First-principles data

[r2SCAN+rVV10] GaEt3 adsorbed on bare Pt(111), coverage 0.94 per nm², reacted: split into GaC2H5 (on Pt) and 2 × C2H5 (on Pt), 2 Ga-C bonds opened (remark: this method missed its lab check; other products may be lower): reactive adsorption energy from the gas (negative if exothermic) = -4.52 eV
[DFT-r2SCAN] In-Ga-Zn oxide (amorphous, 2:1:1 metal atomic ratio), Zn atom (bonded to 4 O; 3.69 Å from the defect) at an O vacancy holding one H (charge +1; as H on metal; the missing O was bonded to 2 In and 1 Ga; nearest metals In at 2.1 Å, In at 2.1 Å, Ga at 2.8 Å, Zn at 3.7 Å and Ga at 3.9 Å) (remark: not checked against measurements; a learned potential made the glass; includes a lasting rearrangement of the glass; without the cell's charged background, about 0.2 eV higher per unit of positive charge; with the core hole its sign may differ): initial-state ΔBE(Zn 1s) vs. the Zn mean in the defect-free film = 0.09 eV, Zn 1s BE shift (initial state only, same atom, defective minus pristine) = -0.04 eV
[DFT-PBEsol] ZrMoSi in Pnma, r2SCAN-optimized geometry with lattice parameters b < a < c: ρ₀λ product along a (constant mean free path approximation) = 17.0 ×10⁻¹⁶ Ω m², b-axis ρ₀λ figure of merit in the constant-mean-free-path approximation = 24.7 ×10⁻¹⁶ Ω m², product of bulk resistivity and electron mean free path for current along c, with constant mean free path = 20.5 ×10⁻¹⁶ Ω m², resistivity scaling figure of merit ρλ (constant-λ approximation, from orientation-averaged σ) = 20.3 ×10⁻¹⁶ Ω m²
[DD-r2SCAN] 4H-SiC, mercury-for-silicon substitution (Hg_{Si}), most stable geometry for each charge state (remark: not checked against measurements): lowest of the three principal elastic dipole components, charge -1, Fermi level pinned to the VBM (positive = lattice dilation) = 10.7 eV, elastic dipole tensor, middle principal component, q = -1, E_F at VBM, positive if the defect expands the lattice = 17.6 eV, largest elastic dipole eigenvalue at charge -1, Fermi energy at the valence-band maximum (positive if the lattice expands) = 22.6 eV
[ωB97M-V//ωB97X-D3(BJ)] reaction RhI⁻(g) → Rh(g) + I⁻(g) (remark: not checked against measurements; a ground state's spin is unsure; an atom's spin-orbit lowering may be too small): D(0 K) = 1.48 eV
[one-shot HSE06 on r2SCAN+rVV10 orbitals and geometries] a free-standing (110) film of 8 cation layers cut from polar orthorhombic (Pca21) ZrO2, polar axis c, bare (remark: not checked against measurements; the k-mesh can miss a band edge): ionisation energy I (mean of top and bottom faces) = 6.58 eV, depth of the conduction band minimum below the vacuum level, averaged over both faces = 1.40 eV, computed E_g (counting any surface states) = 5.18 eV
[ωB97M-V//ωB97X-D3(BJ)] gas-phase oxidative addition MoHCp(CO)2 + NH3 → MoH2(NH2)Cp(CO)2 (remark: this method missed its lab check on transition metals' reaction enthalpies; a species has a lower, rearranged form): enthalpy of reaction at 298 K = -13.3 kJ/mol, ΔG of reaction at 100 °C and 1 bar = 43.5 kJ/mol, ΔG of reaction at 200 °C and 1 bar = 58.4 kJ/mol, ΔG of reaction at 300 °C and 1 bar = 73.1 kJ/mol, ΔG of reaction at 400 °C and 1 bar = 87.4 kJ/mol
[DFT (LDA)] wurtzite AlN alloyed with Cr at 16.7% of the cation sites, cell and ions relaxed to zero stress, single Al40Cr8N48 SQS cell (remark: not checked against measurements): lattice constant a = 3.111 Å, lattice constant c = 4.931 Å
[transition-state theory on HSE06-D3(BJ)//r2SCAN+rVV10] Si(100)-(2×1), with one H on each dimer atom, GeCl4 adsorbed, 1.18 nm² cell, gas at 10 Pa (remark: not checked against measurements): log10 θ_eq of the intact molecule at 250 °C, neglecting reactions = -8.0
[PBE0-D3(BJ)//ωB97X-D3(BJ)] dissociative attachment process e + SiHCl3 → Cl + SiHCl2⁻ in the gas phase (remark: not checked against measurements): 0 K thermochemical limit for the reaction = 2.39 eV
[r2SCAN+rVV10] 8-formula-unit perovskite CaTiO3 cell containing 1 N and 1 F in place of O atoms, minimum-energy configuration among those sampled, fully optimized, P1 symmetry, a ≤ b ≤ c in pseudocubic notation (remark: not checked against measurements; functionals disagree on how polar it is; the cell is polar, so this may be a frozen ferroelectric's response; includes local shifts around the defects): ionic contribution to the polarization based on formal charges = 5.7 μC/cm2
[r2SCAN+rVV10] O-terminated TiN(111) (1 ML of O on the sites of the next N layer, with H on one third of the O atoms), S atom (in F4S, which has no bond to the surface; bonded to 4 F) of reacted SF6 (split into F4S (with no bond to the surface) and 2 × F (on Ti)), surface coverage 1.08 nm⁻² (remark: an idealized termination; other products may be lower): shortest S–F bond = 1.56 Å, maximum S–F bond length = 1.76 Å, z − z(top heavy atom of the adsorbate-free surface) = 2.5 Å
[r2SCAN+rVV10//rev-vdW-DF2] CH2CHCCH2* dissociation to CH2CHCCH* + H* at the (110) surface of molybdenum (remark: the same calculation in rev-vdW-DF2 missed its lab check): activation barrier relative to the adsorbed reactant = 0.28 eV
[ωB97M-V/SMD//B3LYP-D4] aqueous cleavage of the In-O bond of [In(OH)3-OSi(OH)3]⁻ (a cluster model of a silicate of In) by water, model with 3 extra explicit waters, bond hydrolysis in pure water (remark: this method missed its lab check; the metal has fewer neighbors than in many solids, so may react far more easily than its film; the metal may hold too few waters; ωB97M-V's barriers on metals are below measured ones; forms with a further bridge, which can be much lower, were left out): overall free-energy barrier ΔG‡ (25 °C, largest climb from the reactants or any earlier minimum) = 23.3 kJ/mol, log10 of the per-bond transition state theory rate in s⁻¹ at 25 °C in pure H2O = 8.7
[RPBE on rescaled rev-vdW-DF2 geometries] S in place of one Si atom 2.5 Å below the Si-terminated tetragonal WSi2(112) surface (remark: the same calculation in rev-vdW-DF2 missed its lab check on pure metals): E_f(S_Si) referenced to H2S(g) − H2(g) and solid Si = 1.53 eV, E_seg (vs. equivalent site 4.4 Å deep, negative when this site is preferred) = -0.07 eV
[PBE0-D3(BJ)/SMD//B3LYP-D4 with no outer waters] aqueous conversion of [Ta(O2)2(OH)(H2O)3] (distorted dodecahedral, singlet, ligand bound by 4 O) to [Ta(O2)2(OH)(H2O)2] (pentagonal bipyramidal, singlet, ligand bound by 4 O), balanced by liquid water; ligand, in any protonation state: peroxide (remark: not checked against measurements): change in standard Gibbs free energy at 25 °C = -6.0 kJ/mol
[DFT-r2SCAN] amorphous InGaZnO4 with a low mass density of 4.75 g cm⁻³, O atom (neighbours In at 2.01 Å (which has 5 O), In at 2.09 Å (6 O), In at 2.11 Å (6 O)), undefected host, quenched structure no. 6 (remark: not checked against measurements; a learned potential made the glass): initial-state ΔBE(O 1s) vs. the O mean in the defect-free film = -0.07 eV
[DFT-PBEsol] α-cristobalite SiO2(101) with 4.9 single silanols per nm², band of the O-H stretch of hydrogen-bonded OH bonded to Si (one mode per cell) at the reacting site after the step O-HfCl3* + NH3 → O-HfCl2(NH2)* + HCl (earlier: HfCl4 binds at O-H and loses Cl as HCl), 1.6 nm² cell (remark: the product may have lower forms): average interatomic distance in the bonds that stretch = 1.026 Å
[rev-vdW-DF2] SiH3Cl adsorbed on Si-terminated NiSi2(111) precovered with 2.6 dmap per nm², 1.54 nm² cell, dmap: 1-dimethylamino-2-propoxide (remark: an adsorbed state may be short-lived): adsorbate Si–H bond length = 1.48 Å, adsorbate Si–Cl bond length = 2.10 Å
[HSE06 (relaxed in HSE06)] one added water molecule (whole or as two hydroxyls) in amorphous In-Ga oxide (In:Ga = 3:1), at a site beside a void where it rests at charge 0 as two hydroxyls, with O bonded to Ga at 1.85 Å, In at 2.14 Å, and O bonded to In at 2.13 Å, In at 2.63 Å, Fermi level at the conduction band minimum, against water vapour (remark: a learned potential made the glass; not checked against measurements, and a related check on crystals missed; without dispersion; one site in one model): energy required to form the defect in charge state 0 = -0.84 eV
[PBE0-D3(BJ)//ωB97X-D3(BJ)] the gas-phase dissociative electron attachment e⁻ + Mo(NtBu)H → MoH + NtBu⁻ (remark: not checked against measurements): 0 K thermochemical limit for the reaction = 3.68 eV
[r2SCAN+rVV10] single Sr atom on freestanding pristine monolayer TiS2 in the 1T phase, in its adsorbed configuration (remark: the spin state depends on the k-mesh): Hirshfeld magnetic moment of Sr = 0.00 μ_B, total magnetic moment = 0.96 μ_B
[transition-state theory on rev-vdW-DF2//r2SCAN+rVV10] amorphous HfO2 surface with an OH density of 6.7 nm⁻², H2O adsorbed on a full inhibitor layer of trichloro(propyl)silane (bound by Si(nPr)Cl3 + H* → SiC3H7Cl2* + HCl; 2.5 per nm²), slab cell with a surface area of 1.19 nm² (remark: r2SCAN+rVV10 missed its lab check on layers' densities and losses; one patch of a glass that a learned potential made): Arrhenius parameter E_a of molecular desorption at 250 °C = 0.52 eV, log10[k_des,mol (s⁻¹)] at 150 °C = 9.7, log10[k_des,mol (s⁻¹)] at 250 °C = 10.9, log10[k_des,mol (s⁻¹)] at 350 °C = 11.7, log10[k_des,mol (s⁻¹)] at 450 °C = 12.2
[transition-state theory on r2SCAN+rVV10] amorphous Al2O3 surface with an OH density of 7.2 nm⁻², reaction [C5HF6O2]* + Mo(CO)6 → [C5HF6O2]Mo(CO)5* + CO at a full inhibitor layer of hexafluoroacetylacetone (enol) (bound by Hhfac + OH* → C5HO2F6* + H2O; 2.7 per nm²), 10 Pa gas pressure, 1.11 nm² cell (remark: not checked against measurements; from a constrained structure, not a true saddle; one patch of a glass that a learned potential made; the slab has a lower form; with estimated vibrations): log10 of the net rate per site in s⁻¹ at 150 °C, ignoring competing reactions = -18.4, log10 of the net rate per site in s⁻¹ at 250 °C, ignoring competing reactions = -14.9, log10 of the net rate per site in s⁻¹ at 350 °C, ignoring competing reactions = -12.5